First-principles data

| compound | space group | case | method | remark | surface energy σ [J m⁻²] |
|---|---|---|---|---|---|
| As3Cu4Sr(1 0 2) | P4/mmm | - | r2SCAN | - | 0.47 |
| BiHg4Ra8Sn3(0 0 1) | Pmm2 | different surface termination | r2SCAN | - | 0.28 |
| K2MoO4(2 0 -1) | C2/m | - | r2SCAN+rVV10 | - | 0.34 |
| BrIK2Na2Sb2Sn2(11-20) | R3m | - | r2SCAN+rVV10 | - | 0.47 |
| Cs2PtTe2(0 1 0) | Immm | - | r2SCAN+rVV10 | - | 0.43 |
| CdCsRbSnTe4(3 1 0) | P-42c | - | r2SCAN+rVV10 | - | 0.38 |
| Co4GeMn4Si3(1 1 2) | Pm | - | r2SCAN | - | 1.97 |
| AlO6ScTe(10-11) | P312 | - | r2SCAN | may be polar | 1.51 |
| YHfPd6 | Fm-3m | (331) surface | r2SCAN | - | 1.89 |
| CuZn2GaS4 | P2221 | (210) surface | r2SCAN | - | 0.56 |
| Hg2In4Pb3(0001) | P-3m1 | - | r2SCAN | - | 0.37 |
| Cs3O4V(1 0 1) | Pnma | - | r2SCAN | - | 0.30 |